Computed values

Within HSE, a neutral oxygen vacancy (V_O) (next to 1 Pb and 1 Ta) in K₃Ta₂PbO₉ (P3̄m1) (vs. pure elements, 30 atoms/cell) (remark: doubtful: it includes the strain energy of another functional's geometry) is found to have a ΔE_f of -1.8 eV.
Cs₂K₂SnGeF₁₂ (C2) was studied in r²SCAN, where its electron effective mass m* equals 0.74 mₑ.
Hafnium incorporated on the niobium sublattice (Hf_Nb) in NbMo (Pm3̄m) (25% Hf-doped) was studied in TPSS, where its DOS near E_F (about ±0.4 eV) equals 0.995 states/eV per atom.
Within BEEF-vdW, a (110) slab of TiMnRhGe (F4̄3m) (film thickness 12.6 Å) is found to have a vacuum work function of 4.5 eV.
Within PET-MAD-S 1.6 (machine-learned potential), a neutral rhodium vacancy (V_Rh) (site 2 of 2) in TaRu₂RhAl₂ (P4mm) (vs. pure elements, 48 atoms/cell) is found to have a ΔE_f of 2.7 eV.
HfWNiSi₃ (Pm) was studied in GGA-PBEsol, where its atomic volume equals 14 A^3/atom.
Within HLE16, a (112̄0) slab of KCuTe (P6̄m2) (film thickness 15.4 Å) is found to have a computed min. direct gap of 2.215 eV.
Within r2SCAN+rVV10, a (100) slab of YHfNi (P4/nmm) (film thickness 13.3 Å) is found to have a computed E_gap of 0.0 eV.
Within r2SCAN+D3(BJ), arsenic incorporated on the tellurium sublattice (As_Te) (site 2 of 2) in Mo₂SSe₂Te (Cm) (1 out of 4) (remark: doubtful) is found to have a computed widest gap in the density of states around E_F of 0.620 eV.
A neutral selenium vacancy (V_Se) (site 1 of 2) in Cu₂FeSiSe₄ (Fmm2) (supercell size: 32 atoms) was studied in GGA-PBEsol, where its mean outward relaxation of the nearest neighbours around the defect equals -0.676 angstrom and its largest displacement of a host atom equals 1.008 angstrom.
Within HISS, the (110) surface of LiNbIrAl (F-43m) (8.6 Å film) is found to have a vacuum work function of 3.7 eV.
F substituting for Cl (next to 1 Au) in Cs2CuAuCl6 (I4/mmm) (1 in 18) was studied in r²SCAN, where its a-axis lattice constant equals 7.182 angstrom, its cell length c equals 10.84 angstrom, its average nearest-neighbor distance at the doped site equals 2.010 angstrom and its ΔV_atom/V_atom equals -1.180 %.
Lead incorporated on the aluminum sublattice (Pb_Al) in ZrNiCuAl (F4̄3m) (1 out of 8) was studied in BLYP, where its DOS near E_F (about ±0.4 eV) equals 0.424 states/eV per atom.
A (101̄0) slab of β-Ca₃N₂ (film thickness 5.3 Å) was studied in LDA, where its vacuum work function equals 1.8 eV.
Within LDA, a (010) film of MgTe (about 14 Å thick, with Se for the outermost Te) is found to have a computed E_gap of 1.9 eV.
SrCoNi₂ (R3̄m) was studied in MACE-MPA-0 (machine-learned potential), where its heat of formation equals 0.0 eV/atom.
A (110) slab of TiO₂-II (Pbcn) (film thickness 10.5 Å) was studied in OFR2 (remark: doubtful: it includes the strain energy of another functional's geometry), where its surface formation energy equals 1.1 J m-2. As measured, TiO2 (rutile, P42/mnm) has a mean surface energy of 2.2 J/m² (calorimetry).
TaCo₆Ga (P4/mmm) was studied in AM05, where its DOS near E_F (about ±0.4 eV) equals 1.256 states/eV per atom, its spin polarisation near the Fermi level equals -56.03 % and its maximum site-projected spin moment equals 1.491 μ_B.
Within DD-PBE0, a neutral O interstitial in LuAlNb2O8 (P1) (36-atom cell) is found to have a computed widest gap in the density of states around E_F of 5.376 eV and a computed highest occupied to lowest unoccupied eigenvalue gap of 5.376 eV.
Within r2SCAN+rVV10+SOC, a (112̄0) slab of Pb₂STe (R3m) (film thickness 6.4 Å) is found to have a computed min. direct gap of 1.180 eV.
Within MS1, the (010) surface of CaPtSi (P21/c) (5.7 Å film) is found to have a DOS near E_F (about ±0.2 eV) of 0.412 states/eV per atom.
Bismuth incorporated on the zirconium sublattice (Bi_Zr) (site 1 of 2) in Zr₄SnS₈ (R3̄m) (1 out of 8) was studied in GGA-PBEsol, where its DOS near E_F (about ±0.4 eV) equals 0.346 states/eV per atom.
Within SevenNet-l3i5 (machine-learned potential), neutral antisite aluminum on the arsenic sublattice (Al_As) (next to 4 Al) in InAl₄P₂As₃ (I4̄m2) (vs. pure elements, 30 atoms/cell) is found to have a ΔE_f of 2.9 eV.
Y₈CP₃S₄ (R3̄m) was studied in GGA-PBEsol, where its DOS near E_F (about ±0.4 eV) equals 0.264 states/eV per atom.